Computed values

* Cu$_3$Fe$_2$Co (#6): PET-OMat-S (machine-learned potential) compression modulus 148 GPa
* MgSc$_4$Ir$_2$ (#166): hybrid DFT (HSE06) elastic stiffness constant C$_{33}$ 174.8 GPa, elastic stiffness constant C$_{44}$ 28.86 GPa, ν$_{VRH}$ 0.372, longitudinal sound speed in the polycrystalline material 4.572 km s⁻¹, isotropic aggregate V$_S$ 2.062 km s⁻¹, Θ$_D$ (elastic) 255.8 K
* Cd$_3$SnSe$_4$ (#121): DFT-PBEsol cell volume per atom 30.3 Å3/atom
* BaSrLa$_2$N$_2$O$_2$ (#160), R3m ordering, 30% unlike pairs: SevenNet-l3i5 (machine-learned potential) E$_f$ -1.92 eV/atom
* C$_{34}$H$_{24}$O$_2$ (#15): r2SCAN+D3(BJ) crystallographic density D$_x$ 1.367 g/cm³, average nearest-neighbor distance 1.141 angstrom, unit-cell edge length a 24.50 angstrom, length of lattice vector b 5.210 angstrom, unit-cell parameter c 20.58 angstrom, β (conventional cell) 120.8 °
* rhombohedral RbK₄CuSb₂ (R3̄m, No. 166): DFT (r2SCAN) harmonic average of the effective mass of holes over crystal directions 0.934 m_e, Voigt–Reuss–Hill shear modulus 5.30 GPa, Young's modulus E in the Hill approximation 14.42 GPa, elastic stiffness constant C$_{11}$ 33.61 GPa, elastic stiffness constant C$_{12}$ 12.05 GPa
* Pd$_5$Sn (#59): OFR2 density of states within about 0.4 eV of the Fermi energy 0.747 states/eV per atom
* RaMnTeO$_6$ (#149), pressurized to 6 GPa: DFT-PBEsol magnetic moment per atom 0.33 μ_B/atom
* CO$_2$ (#64): DFT (LDA) computed band gap E$_g$ 6.71 eV
* Ag$_3$LaGa$_2$O$_6$ (#12): hybrid DFT (HSE06) (remark: doubtful) harmonic average of the effective mass of holes over crystal directions 1.324 m_e
* HfZrTi$_2$V$_2$Ru$_2$ (#115): DFT (r2SCAN) (remark: not the ground state; doubtful; without LO-TO splitting) highest optical phonon frequency at Γ 263 cm⁻¹
* TiCrIrZn (#216), tetrahedral magnetic structure: DFT (LDA) magnetic moment per atom 0.00 μ_B/atom